Computed values

non-crystalline SiO$_{2}$ with 4.1 surface OH groups per square nanometer, reaction O-H* + RuCpEt(CO)2 → O-Ru(C5H5)(CO)2* + C2H6 (RuCpEt(CO)2 = dicarbonyl(cyclopentadienyl)(ethyl)ruthenium), 1.45 nm² cell; r2SCAN+rVV10 (remark: this method missed its lab check on barriers; an approximate top, which may be no true saddle; one patch of a glass that a learned potential made; the slab has a lower form); reaction barrier from the adsorbed state: 1.19 eV; apparent barrier (transition state vs. separated reactants): 0.11 eV
amorphous phase of In-Ga-Zn-O with 5:1:6 cation stoichiometry, O atom (neighbours In at 2.02 Å (which has 5 O), In at 2.19 Å (6 O), In at 2.20 Å (7 O); 2.93 Å from the defect) at an O vacancy (charge +2; the missing O was bonded to 1 In and 3 Zn; nearest metals Zn at 1.8 Å, Zn at 2.4 Å, Zn at 2.5 Å, Zn at 2.9 Å and In at 3.2 Å); r2SCAN with a full core hole (remark: such values missed their lab check; a learned potential made the glass); O K-edge onset energy relative to that of the same atom in the defect-free cell: -0.25 eV; centre-of-gravity shift of the O K-edge absorption spectrum with respect to the same atom in the defect-free cell: -0.16 eV
surface decomposition of SiI$_{3}$CH$_{2}$CHCH$_{2}$* to SiI$_{2}$CH$_{2}$CHCH$_{2}$* + I* on the Si termination of CoSi$_{2}$(111); harmonic transition-state theory on RPBE//rev-vdW-DF2 (remark: the reactant is unbound in this method, so this means little); log10 k$_{f}$(200 °C) in s⁻¹: 3.4; log10 k$_{f}$(300 °C) in s⁻¹: 5.0; log10 k$_{f}$(400 °C) in s⁻¹: 6.2
W at the Σ3 (111)[1$\bar{1}$0] symmetric tilt grain boundary of bcc Mo, one solute atom per 0.69 nm²; DFT-PBEsol (remark: only its sign in r2SCAN was checked against measurements); free-surface minus interface segregation energy per solute atom (Rice-Wang, negative = embrittling), with the most stable site on either fracture surface: 0.04 eV